Simulation summary

formula  symmetry  method  remark  magnetic moment [Bohr magnetons per atom]
CrGe2Ni9  P4/mmm, no. 123  r²SCAN  the magnetic order is undecided  0.16
Cd5Te4Se  P3m1  r²SCAN  -  0.00
Mg2S3Zn  Fdd2, no. 43  r²SCAN  -  0.00
Cs8K8Pb15RuCl48  P-1  r²SCAN+rVV10  -  0.00
Nb3Te  Pm-3n  PBEsol  -  0.00
SrMo4O12  Im-3m  r²SCAN+U  -  0.03
NbSe4Zr  P2/m, no. 10  rev-vdW-DF2  -  0.00
ruarsite (RuAsS)  P21/c  r²SCAN  -  0.00
Ac3Cd2In3  Cmcm, no. 63  r²SCAN  -  0.00
HfNi6Si4  R-3m  PBEsol  -  0.00
Gd2O5Zr  Pnma, no. 62  r²SCAN  the magnetic order is undecided  0.00
SrInBi  P4/nmm  r²SCAN+rVV10  -  0.00
HfIr3Zr2  Immm, no. 71  r²SCAN  -  0.00
Au6Se5Tl4  P31m, no. 157  r²SCANh  -  0.00
Ca8Cr7F40Ho  P-1, no. 2  r²SCAN+U  4f moments left out; the magnetic order is undecided  0.05
monoclinic strontium orthosilicate  -  r²SCAN+rVV10  -  0.00
Pd6Si4Y  P-6m2, no. 187  r²SCAN  -  0.00
B20 CoSi  P213  PBEsol  -  0.00
Ca2PtSr  Cmcm, no. 63  r²SCAN+rVV10  -  0.00
Ag6BaF12  R-3m, no. 166  r²SCAN  -  0.00
skutterudite Sn3Ir2Te3  R-3  r²SCAN+rVV10  -  0.00
SSe2Sn  P2_1/m, no. 11  r²SCAN+rVV10  -  0.00
Se8V5  C2/m, no. 12  revTPSS  the magnetic order is undecided  0.16
Ba7Ca2Mn3Nb2O20  R-3m, no. 166  r²SCAN+U  -  0.00
NaNb8O14  Pbam, no. 55  r²SCAN  the magnetic order is undecided  0.04
In2O7Ti2  C2/m, no. 12  r²SCAN+rVV10  -  0.00
Ga2Ge4Mn6Sc  P-6m2, no. 187  r²SCAN  -  0.00
silver plumbite  C2/c, no. 15  r²SCAN  -  0.00
BMo3  Cmcm, no. 63  r²SCAN  -  0.00
MgNb8O28Sn7  C2, no. 5  r²SCANh  -  0.00
V6GaGe  Pm-3  r²SCAN  the magnetic order is undecided  0.00
PS2SeZn  C2/m, no. 12  r²SCAN  -  0.00